- Mo₄W₅ (No. 139), (100) biaxial strain, ε∥ = -3%, ε⊥ = 0: PBEsol (remark: without LO-TO splitting) ω_max(Γ) 278 cm⁻¹
- AlAs₃Ga₄Sb₂ (No. 160), (101̄0)-plane biaxial strain: -2.4%: r2SCAN unit-cell parameter c 49.48 Å, volumetric mass density 5.280 g cm⁻³, mean nearest-neighbour distance 2.468 Å, minimum first-shell coordination distance d_min of Sb 2.558 Å, maximum distance from Sb to its first-shell neighbors 2.609 Å, relative change in the (101̄0) interplanar spacing 1.562 %
- AsITe (No. 11): rVV10 atomic volume 33.8 Å³ per atom
- AlAuTi (No. 216): LAK directional harmonic mean hole mass ⟨1/mh*⟩⁻¹ 1.494 m₀
- O₄SbSc (No. 65): r2SCAN maximum distance from O to its first-shell neighbors 2.157 Å
- TiTaNb2Mo4 (R-3m): r2SCAN atomic volume 16.4 Å³ per atom
- Ge₅Pb₃ (No. 38), (010)-plane biaxial strain: +1.5%: HSE06 atomic volume 30.0 Å³ per atom
- GaIn₂K₃O₆ (No. 12): SevenNet-l3i5 (machine-learned potential) (remark: without LO-TO splitting) ω_max(Γ) 478 cm⁻¹
- Al₆MoNb (No. 12): PBEsol electronic density of states near the Fermi level (within about 0.2 eV) 0.300 states/eV per atom, spin polarisation in the vicinity of the Fermi level 18.73 %, largest local spin magnetic moment μ_spin 0.354 Bohr magnetons
- AuBa₂Cu (No. 160): PBEsol electronic density of states near the Fermi level (within about 0.2 eV) 0.675 states/eV per atom, mean carrier speed at the Fermi energy 3.594 10⁵ m/s, Voigt–Reuss–Hill shear modulus 8.22 GPa, Young's modulus E in the Hill approximation 21.62 GPa, elastic stiffness coefficient c11 47.49 GPa, elastic stiffness coefficient c12 21.89 GPa
- TaWGeSi3 (P4mm): HSE06 atomic volume 14.3 Å³ per atom
- S₃Se (No. 1): r2SCAN+D3(BJ) calculated bandgap 1.72 eV
- Li2GeSe2Te (Imm2), +1.5% biaxial strain in the (001) plane: HISS+SOC calculated direct band gap 2.111 eV
- CaSc2In3 (P2/m): r2SCAN electronic density of states near the Fermi level (within about 0.4 eV) 0.742 states/eV per atom, highest zone-center phonon frequency of the computed cell 227.8 cm⁻¹
- ordered InP₀.₈Sb₀.₂ (No. 8): HSEsol (remark: doubtful) directional harmonic mean hole mass ⟨1/mh*⟩⁻¹ 0.155 m₀
- Mg4RhZn (P4/mmm): SevenNet-l3i5 (machine-learned potential) incompressibility 42 GPa